Calculated properties

MgPt2In [Pmm2]
functional: DFT (r2SCAN)
volume: 16.7 Å³/atom

orthorhombic Ba$_2$SrSnS$_4$ [Imma, No. 74]
functional: r²SCAN+rVV10
volume: 29.2 Å³/atom